First-principles data

According to r2SCAN+rVV10, a surface Ti atom (bonded to 4 O, and to 2 O of the adsorbate; 1.4 Å below the adsorbate-free surface's top heavy atom) beside the adsorbed product of the step OH* + H2O2 → OOH* + H2O on hydroxylated anatase TiO2 (001) facet with 4.7 singly coordinated OH groups per nm² (0.78 nm⁻² coverage) (remark: the real surface's full reconstruction is left out; the product may have lower forms) has a shortest bond length Ti-O of 1.77 Å, a longest bond length Ti-O of 2.04 Å, a shortest bond length Ti-O (to the adsorbate) of 1.88 Å and a longest bond length Ti-O (to the adsorbate) of 2.08 Å. At the PBEsol on rescaled r2SCAN geometries level, one I atom captured by the Si monovacancy in orthorhombic RhSi [Pnma] (I with 6 Rh and 4 Si neighbors, incl. vacancy formation, μ_I from HI with H2 released, μ_Si from pure Si) (remark: not checked against measurements) shows a solution energy (without zero-point energy) of 3.64 eV and a solution energy (with zero-point energy from r2SCAN) of 3.66 eV. According to r2SCAN+rVV10, the reaction HBr(g) → HBr(surface, split or whole) on initially bare tetragonal SrTiO3(001), TiO2-ended, after adsorbing 0.8 HBr per nm² (1.21 nm² cell) (remark: not checked against measurements) has a mean reaction energy (from zero up to this coverage) of -2.00 eV. At the r2SCAN molecular dynamics level, one impact of a neutral 25 eV Ar atom on amorphous Al2O3 (bare surface) (incident normally, aim point 0.1 Å from the uppermost atom, O, path passing top-level O at 0.10 Å and Al 0.5 Å below the top at 1.49 Å, slab at 0 K, depth is distance below the host's highest atom, negative above it) (remark: one trajectory, not a mean; a learned potential made the glass) shows a depth of the projectile (at 62.6 fs) of -0.16 Å, a depth of the projectile (at 103.8 fs) of 0.07 Å, a depth of the projectile (at 146.3 fs) of -0.09 Å, a depth of the projectile (at 186.8 fs) of -0.45 Å, a depth of the projectile (at 261.4 fs) of -1.37 Å and a depth of the projectile (at 297.4 fs) of -1.87 Å. At the RPBE//r2SCAN+rVV10 level, the etch step *Ga + *NH2 + HF(g) + NH3(g) → *Ga-F + NH3(g) + NH3(g) (HF turning NH2 into NH3, with NH3 as the proton's relay) on GaN(0001) with a mixed termination of 75% Ga–NH2 and 25% Ga–NH3 (1.05 nm² slab cell) (remark: not checked against measurements; the polar slab has an unscreened field) shows a co-adsorption energy of both molecules before reaction (negative if bound) of -0.54 eV, a reaction energy (from the separated reactants to the separated products) of -1.54 eV, a reaction energy (from the separated reactants to the separated products, at the best site found) of -1.54 eV and a reaction energy (from the separated reactants to the adsorbed products, before desorption) of 0.67 eV. At the r²SCAN level, an O atom (bonded to 1 Ga and 3 Zn; 2.88 Å from the defect) at an O vacancy holding one H (charge +1; as H on metal; the missing O was bonded to 2 Ga and 1 Zn; nearest metals Zn at 1.9 Å, Ga at 2.0 Å, Ga at 2.4 Å, Zn at 3.2 Å and Ga at 3.3 Å) in amorphous Ga-Zn oxide (Ga:Zn = 1:2) (remark: such values missed their lab check; a learned potential made the glass) shows a quadrupole coupling C_Q of ¹⁷O of -2.67 MHz and a field-gradient asymmetry η of 0.26. At the rev-vdW-DF2 level, Co(CO)3(NO) on CoSi2(111) with Si termination and an I precoverage of 5.4 per nm² (slab cell with a surface area of 1.12 nm²) shows a net Bader charge on the adsorbate of -0.06 e, a work function change on adsorption of -0.02 eV and a highest harmonic wavenumber of the adsorbate of 2072 cm-1. At the r²SCAN level, an Be atom dissolved interstitially in amorphous W36Si14N50 (geometry-optimized from the largest cavities, site average) (remark: a learned potential made the glass) shows a magnetic moment of Be (at rest) of 0 μB and a distance from Be to its nearest atom (at rest) of 1.64 Å. At the CCSD(T)//ωB97X-D3(BJ) level, gas-phase silyl group transfer between VCl4 and SiHCl3 producing V(SiCl3)Cl3 and HCl (remark: not checked against measurements) shows a reaction enthalpy at 298 K of 102.8 kJ/mol. At the GGA-PBEsol level, substitutional As on the Si site at the Si-terminated NiSi2(111)/Ta-terminated WC-type TaN(0001) coincidence interface (solute coverage 1 atom per 0.88 nm², 7:12 coincidence cell, 10.9° rotation, TaN strained -1% and -1%) (remark: the same calculation in r2SCAN missed its lab check; an idealized interface, with no sites tried inside the TaN; the conductor would break within itself first) shows a Rice-Wang change in the work of separation per solute atom (negative if embrittling) (solute on the TaN fracture surface) of -1.98 eV. According to HSE, Co on La's site in hexagonal La2O3 [P-3m1] (net spin 4 μB at charge 0 and 3 μB at charge -1) (remark: the host also self-traps holes; such values missed their lab check) has an emission width at 0 K (hole capture at charge -1) of 0.53 eV. At the HSE06 ΔSCF on r2SCAN geometries level, the O atom (of those within 4 Å) whose 1s level changes most at an O vacancy (charge +2) in low-density amorphous structure of InGaZnO4 at 5.53 grams per cubic centimetre (remark: not checked against measurements; a learned potential made the glass; without the cell's charged background, about 0.2 eV higher per unit of positive charge; some sites include a lasting rearrangement of the glass) shows a core-level O 1s binding-energy shift (relative to its element's mean in the defect-free film, mean over 33 sites) of 0.47 eV, a core-level O 1s binding-energy shift (relative to its element's mean in the defect-free film, lowest of 33 sites) of -0.94 eV, a core-level O 1s binding-energy shift (relative to its element's mean in the defect-free film, highest of 33 sites) of 1.58 eV and a core-level O 1s binding-energy shift (relative to its element's mean in the defect-free film, mean over the 3 sites where it's bonded to 1 Ga and 3 Zn) of 0.78 eV.